PBEsol+U+V predicts that LiAlCr4O6 (space group C222) (element: Cr) has a mean Hubbard parameter U from linear-response calculations of 6.68 eV, a linear-response inter-site V averaged over the ligands of 0.87 eV and a d-orbital contribution to the valence band maximum from PBEsol+U+V of 42 %.
PBEsol+U+V predicts that FeV(BO3)2 (space group R-3) (element: V) has a mean Hubbard parameter U from linear-response calculations of 6.14 eV, a linear-response inter-site V averaged over the ligands of 1.07 eV and a d-orbital contribution to the valence band maximum from PBEsol+U+V of 17 %.